DFT results

r2SCAN+SOC predicts that holes in Rh2MoO6 (space group P42/mnm) (remark: The undoped crystal's own electrons and holes change the coefficient by 10 μV/K or more up to 10²¹ per cm³ at 300 K, up to 10²¹ at 600 K and up to 10²¹ at 900 K, and the second set's often at heavier doping and lower temperature too. Those values, of which some even have their sign reversed, hang on the overlap, and on giving electrons and holes the same relaxation time. r2SCAN can close a real gap. HSE06 gives these bands a gap of 0.63 eV) has a thermopower at 300 K for a doping level of 1e+18 cm⁻³ of 29 uV/K, a thermopower at 300 K for a doping level of 1e+19 cm⁻³ of 29 uV/K, a thermopower at 300 K for a doping level of 1e+20 cm⁻³ of 31 uV/K and a thermopower at 300 K for a doping level of 1e+21 cm⁻³ of 41 uV/K.

r2SCAN+SOC gives electrons in the conduction band of BiMgVO5 (space group P2_1/c, No. 14) (remark: The electrons are so heavy that they may hop rather than move in bands, which the calculation assumes) a thermopower at 300 K for a doping level of 1e+18 cm⁻³ of -724 uV/K, a thermopower at 300 K for a doping level of 1e+19 cm⁻³ of -525 uV/K, a thermopower at 300 K for a doping level of 1e+20 cm⁻³ of -328 uV/K and a thermopower at 300 K for a doping level of 1e+21 cm⁻³ of -134 uV/K.